compound & case & method & Nb 4d character of the excess-electron orbital in the fragmented anion [%] & F 2p character of the excess-electron orbital in the fragmented anion [%] & contribution from outside the free atoms' occupied shells to the added electron's orbital in the fragmented anion [%] & ⟨r²⟩^(1/2) of the extra electron's orbital in the dissociated anion [angstrom] \\
\hline
gaseous NbF5(NCMe) & name: (acetonitrile)pentafluoroniobium & ωB97M-V//ωB97X-D3(BJ) & 69 & 21 & 10 & 1.3 \\